{"formula": "manganese(III) arsenate", "sg": "No. 14", "xc": "r2SCAN+U", "square root of the per-axis mean-square displacement (MSD) of Mn at 0 K [Å]": 0.042, "square root of the per-axis mean-square displacement (MSD) of As at 0 K [Å]": 0.035, "square root of the per-axis mean-square displacement (MSD) of O at 0 K [Å]": 0.058}